## β-silicon nitride (space group #176), point defect $\mathrm{Ca_{i}}$, in the lowest form on its migration path
DFT-HSE06 results
remark: not checked against measurements
lowest principal value of the elastic dipole tensor for q = +2, E$_{F}$ = E$_{VBM}$ (positive = expansive): -2.9 eV
second-largest principal value of the elastic dipole tensor P$_{ij}$ at q = +2 with the Fermi level at the valence band edge (positive sign for expansion): 11.8 eV
highest elastic dipole principal value for the defect with charge +2, Fermi level at the top of the valence band (expansion positive): 11.8 eV